First-principles data

[r2SCAN] zinc-blende ZnSe (F-43m), vacancy of Se, net spin 0 μB at charge +2 and 1 μB at charge +1 (remark: one charge is never the lowest (negative U); one vibration describes it poorly; from an extrapolated curve; such values missed their lab check): mean number of phonons emitted (Huang–Rhys factor) on relaxing in charge state +1 from the charge +2 geometry = 69
[HSE06] cubic zinc telluride, Te monovacancy, spin state with total moment 0 μB for defect charge +2 and 1 μB for defect charge +1 (remark: one charge is never the lowest (negative U); one vibration describes it poorly; such values missed their lab check): mean number of phonons emitted (Huang–Rhys factor) on relaxing in charge state +2 from the charge +1 geometry = 100, effective phonon energy at charge +2, +2/+1 configuration coordinate = 9 meV, mean number of phonons emitted (Huang–Rhys factor) on relaxing in charge state +1 from the charge +2 geometry = 60, effective phonon energy at charge +1, +2/+1 configuration coordinate = 10 meV, emission FWHM at 0 K for hole capture in charge state +1 = 0.24 eV
[r2SCAN] B3 aluminium arsenide, H in an interstitial position, spin state with total moment 0 μB for defect charge +1 and 1 μB for defect charge 0 (remark: a lower electronic state was found; one charge is never the lowest (negative U); one vibration describes it poorly; from an extrapolated curve; such values missed their lab check): mean number of phonons emitted (Huang–Rhys factor) on relaxing in charge state 0 from the charge +1 geometry = 28
[HSE06] 4H-SiC (P63mc), Sc on Si's site next to a vacancy of Si, on the quasi-cubic site of Si and the quasi-cubic site of Si, net spin 2 μB at charge -1 and 3 μB at charge -2, in a metastable form at charge -2 (remark: the same atoms are lower as another defect; the spin is unsure; a lower electronic state was found; the pair isn't bound at some charges; one vibration describes it poorly; such values missed their lab check): mean number of phonons emitted (Huang–Rhys factor) on relaxing in charge state -1 from the charge -2 geometry = 12, effective phonon energy at charge -1, -1/-2 configuration coordinate = 42 meV, mean number of phonons emitted (Huang–Rhys factor) on relaxing in charge state -2 from the charge -1 geometry = 46, effective phonon energy at charge -2, -1/-2 configuration coordinate = 38 meV
[HSE06] wurtzite zinc monoxide (P63mc), Se atom occupying an O lattice site, spin state with total moment 0 μB for defect charge +2 and 1 μB for defect charge +1 (remark: one vibration describes it poorly; from an extrapolated curve; such values missed their lab check): mean number of phonons emitted (Huang–Rhys factor) on relaxing in charge state +2 from the charge +1 geometry = 29, mean number of phonons emitted (Huang–Rhys factor) on relaxing in charge state +1 from the charge +2 geometry = 78
[HISS] diamond cubic Si (Fd-3m), Au on Si's site next to interstitial Si, net spin 0 μB at charge +1 and 1 μB at charge 0 (remark: it has rearranged away from the named sites; one charge is never the lowest (negative U); one vibration describes it poorly; such values missed their lab check): mean number of phonons emitted (Huang–Rhys factor) on relaxing in charge state +1 from the charge 0 geometry = 27, effective phonon energy at charge +1, +1/0 configuration coordinate = 6 meV, effective phonon energy at charge 0, +1/0 configuration coordinate = 8 meV
[DD-r2SCAN] hexagonal gallium mononitride, defect pair of a Mg atom occupying a Ga lattice site and a Be atom occupying a Ga lattice site, spin state with total moment 0 μB for defect charge 0 and 1 μB for defect charge -1 (remark: one charge is never the lowest (negative U); the spin is unsure; one vibration describes it poorly; from an extrapolated curve; such values missed their lab check): mean number of phonons emitted (Huang–Rhys factor) on relaxing in charge state 0 from the charge -1 geometry = 12
[r2SCAN] monoclinic ZrO2 (P21/c), interstitial N, net spin 0 μB at charge -1 and 1 μB at charge -2 (remark: a lower electronic state was found; one charge is never the lowest (negative U); one vibration describes it poorly; from an extrapolated curve; such values missed their lab check): mean number of phonons emitted (Huang–Rhys factor) on relaxing in charge state -2 from the charge -1 geometry = 76
[DD-r2SCAN] alpha-aluminium oxide (R-3c), W in an interstitial position, spin state with total moment 0 μB for defect charge 0 and 1 μB for defect charge -1 (remark: a lower electronic state was found; one charge is never the lowest (negative U); one vibration describes it poorly; from an extrapolated curve; such values missed their lab check): mean number of phonons emitted (Huang–Rhys factor) on relaxing in charge state -1 from the charge 0 geometry = 52
[HSE06] cubic Y2O3 (Ia-3), Ge on Y's site, on the Y site with 6 O neighbours at a mean 2.28 Å, net spin 1 μB at charge 0 and 0 μB at charge -1 (remark: one charge is never the lowest (negative U); one vibration describes it poorly; such values missed their lab check): mean number of phonons emitted (Huang–Rhys factor) on relaxing in charge state 0 from the charge -1 geometry = 28, effective phonon energy at charge 0, 0/-1 configuration coordinate = 46 meV, mean number of phonons emitted (Huang–Rhys factor) on relaxing in charge state -1 from the charge 0 geometry = 59, effective phonon energy at charge -1, 0/-1 configuration coordinate = 24 meV, PL FWHM (0 K, electron capture, initial charge 0) = 0.47 eV
[HISS] bixbyite indium sesquioxide (Ia-3), F in an interstitial position, spin state with total moment 1 μB for defect charge 0 and 0 μB for defect charge -1 (remark: one vibration describes it poorly; from an extrapolated curve; such values missed their lab check): mean number of phonons emitted (Huang–Rhys factor) on relaxing in charge state 0 from the charge -1 geometry = 64
[r2SCAN] ordered Hf0.5Zr0.5O2 (Pc), defect pair of H in an interstitial position and a F atom occupying an O lattice site, O site, CN = 1 Hf + 2 Zr, ⟨d⟩ = 2.11 Å, M = 1 μB (q = -1) and 0 μB (q = -2) (remark: one charge is never the lowest (negative U); one vibration describes it poorly; from an extrapolated curve; such values missed their lab check): mean number of phonons emitted (Huang–Rhys factor) on relaxing in charge state -2 from the charge -1 geometry = 62